First-principles data

LuCuSn [P63/mmc]; r2SCAN (remark: without LO-TO splitting); highest Γ-point phonon frequency 214 cm⁻¹
SrZnSeO5 [C2/c]; HSE06 (remark: without LO-TO splitting); highest Γ-point phonon frequency 779 cm⁻¹
trigonal CdPb₂S₃ [P3̄m1]; PBEsol (remark: without LO-TO splitting); highest Γ-point phonon frequency 244 cm⁻¹
trigonal Ti₄CSb₂N [P3̄m1]; PBEsol (remark: without LO-TO splitting); highest Γ-point phonon frequency 608 cm⁻¹
CPb3 [P3m1]; PBEsol (remark: without LO-TO splitting); highest Γ-point phonon frequency 494 cm⁻¹
rhombohedral GeSi₆C [R3m], +1.6% uniaxial strain along [1-100]; r2SCAN (remark: without LO-TO splitting); highest Γ-point phonon frequency 742 cm⁻¹
NiCuTe [F-43m], -3% biaxial strain in the (001) plane, other dimensions held; PET-OMat-S (machine-learned potential) (remark: without LO-TO splitting); highest Γ-point phonon frequency 240 cm⁻¹
Rb2CsNbO4 [I-42m]; SG4 (remark: without LO-TO splitting); highest Γ-point phonon frequency 796 cm⁻¹
Mg2CdZn3Se6 [P3m1], on the lattice of Mg2CdZn3S6; PBEsol (remark: without LO-TO splitting); highest Γ-point phonon frequency 393 cm⁻¹
trigonal Ga₄N₂PAs [P3m1]; PBEsol (remark: without LO-TO splitting); highest Γ-point phonon frequency 599 cm⁻¹
stannite Cu2ZnGeSe4 [I-42m]; SG4 (remark: without LO-TO splitting); highest Γ-point phonon frequency 264 cm⁻¹
tetragonal Pt₅IrNb₂ [I4/mmm]; r2SCAN (remark: without LO-TO splitting); highest Γ-point phonon frequency 171 cm⁻¹